Computed values

Ca-substituted polar orthorhombic Hf0.5Zr0.5O2 with Ca on 6.25% of cation sites and 3.12% of the O sites vacant to compensate it, (001) film, -2% biaxial strain, Hf15Zr15Ca2O62 SQS cell, homogeneous polarization switching via Pbcm with O crossing the cation planes | DFT-LDA (remark: not checked against measurements) | ferroelectric switching barrier: 121.8 meV per formula unit | energy difference between the reversed and initial states at fixed dopant positions: 1.4 meV per formula unit | switched charge density along c divided by two (Ps): 65.1 μC/cm²
clean rutile TiO2(110), ordered monolayer of the alcohol C10H5F17O (R-OH → RO* + H*, R = 1H,1H,2H,2H-perfluorodecyl, H* on a surface anion) | r2SCAN+rVV10 on rev-vdW-DF2 geometries (remark: this kind of calculation missed its lab check; sensitive to the slab's thickness; at one density or more, protons moved, so the layer isn't quite the equation's product) | molecular areal density of lowest energy per molecule (candidates 2.09, 2.61 and 3.49): 2.09 molecules/nm²
transition state 4 for H3PO4-aided hydrolytic Si-N bond scission in SiF3-NHSiF3, a cluster model of SiN_x, in water, 3 further explicit waters, etchant at 1 mol/L, associative path; at this point: H transfer | ωB97M-V/SMD//B3LYP-D4 | WBI of the Si–N bond to the leaving group: 0.36 | intrinsic atomic orbital partial charge on the central silicon atom: 1.95 e | IAO atomic charge on the departing N atom: -0.99 e
amorphous ternary oxide containing indium and zinc in a mole ratio of 5 to 1, O atom (of a hydroxyl; neighbours Zn at 1.98 Å (which has 4 O), Zn at 2.12 Å (5 O), In at 2.21 Å (6 O); H at 1.026 Å; 1.03 Å from the defect) at interstitial H (charge +1; as a hydroxyl; nearest metals Zn at 2.5 Å, Zn at 2.5 Å, In at 2.7 Å, In at 2.7 Å and In at 2.8 Å), spectral broadening 1 eV, measured ZnO peak used as the energy calibration standard | r2SCAN with half a core hole (remark: not checked against measurements; a learned potential made the glass) | O K-edge XANES peak height (absolute cross section, peak 1 of 3): 0.85 Mb | O K-edge absorption cross section at the 2nd of 3 peaks: 0.87 Mb | oxygen K-edge X-ray absorption cross section at peak 3 of 3: 1.59 Mb
zinc-blende InP in F-43m, S on P's site next to interstitial H, in its lowest form at each charge | HSE06 hybrid DFT | algebraically smallest eigenvalue of Pij, the elastic dipole tensor, in the 0 charge state (positive if the crystal expands): 2.2 eV | intermediate principal elastic dipole component, charge 0 (sign convention: positive = expansive): 2.2 eV | elastic dipole tensor, max. principal value (q = 0, > 0 for expansion): 3.4 eV
the reaction Hf(NH)Br* → Hf(HBr)N* on Hf/N-terminated HfN(100) | harmonic transition-state theory on optB88-vdW//rev-vdW-DF2 (remark: the same calculation in rev-vdW-DF2 missed its lab check on barriers; the path's real top is probably higher; only an estimate, as no saddle converged) | log10(k1/s⁻¹), forward step, T = 200 °C: -21.8 | log10(k1/s⁻¹), forward step, T = 300 °C: -15.6 | log10(k1/s⁻¹), forward step, T = 400 °C: -11.3 | lg(k_rev/s⁻¹) at 300 °C: 12.3
w-Al0.75Sc0.25N with 2.08% P on the anion sublattice, 0 GPa, one Al36Sc12PN47 quasirandom supercell, spatially uniform +P to −P switching through P6_3/mmc | r2SCAN meta-GGA (remark: the same calculation in r2SCAN+rVV10 missed its lab check; real films switch at far lower fields) | forward intrinsic coercive field (maximum-slope estimate from the switching path): 20.2 MV/cm | intrinsic coercive field from the maximum slope of the switching path, backward: 19.6 MV/cm
Si-O scission of Si(C(CH3)3)(OH)2-OSiH3 by H3PO4, aqueous phase, low-k or silane-monolayer cluster model, associative attack at 1 molar etchant, with 3 more water molecules included explicitly | PBE0-D3(BJ)/SMD//B3LYP-D4 (remark: this method missed its lab check) | Gibbs free energy of the product complex relative to the separated reactants at 25 °C: 16.9 kJ/mol